r2SCAN+rVV10 predicts that Cs₃O₂S₂V (space group Imm2) has an energy separation between the two highest valence bands of 0.01 eV.
r²SCAN gives Y4N2Se2S (space group C2/m) an energy separation between the two highest valence bands of 0.45 eV.
r2SCAN+rVV10 gives C9H18CoN3OS2 (space group P-1) an energy separation between the two highest valence bands of 0.02 eV.
r2SCAN+rVV10 gives ordered BeBr₀.₅Cl₁.₅ (space group Cm) an energy separation between the two highest valence bands of 0.38 eV.
r²SCAN gives Li2InAsS4 (space group Imma) an energy separation between the two highest valence bands of 0.09 eV.
r2SCAN+rVV10 predicts that C₇H₃NO₆U (space group P2₁2₁2₁) has an energy separation between the two highest valence bands of 0.00 eV.
r²SCAN gives DyNiSb (space group F4̄3m) an energy separation between the two highest valence bands of 0.00 eV.
r2SCAN+U predicts that BCoMgO₄ (space group Pnma) has an energy separation between the two highest valence bands of 0.00 eV.
r2SCAN+rVV10 gives Rb3NaS2 (space group Ibam) an energy separation between the two highest valence bands of 0.00 eV.
r²SCAN gives AgLa₄LiO₈ (space group Cmmm) an energy separation between the two highest valence bands of 0.00 eV.
r²SCAN gives AuO₂Sc (space group R3̄m) an energy separation between the two highest valence bands of 1.37 eV.
r²SCAN gives Pb3Cd3(BO3)4 (space group P63/m) an energy separation between the two highest valence bands of 0.00 eV.
r2SCAN+rVV10 gives C₉H₁₄CdKN₃O₁₀ (space group P1̄) an energy separation between the two highest valence bands of 0.06 eV.
r2SCAN+rVV10 gives Cs6BrF5 (space group C2/m) an energy separation between the two highest valence bands of 0.01 eV.
r²SCAN predicts that Mg₃N₄SrTi (space group Cm) has an energy separation between the two highest valence bands of 0.07 eV.
r2SCAN+rVV10 predicts that K5PaS5 (space group C2/m) has an energy separation between the two highest valence bands of 0.00 eV.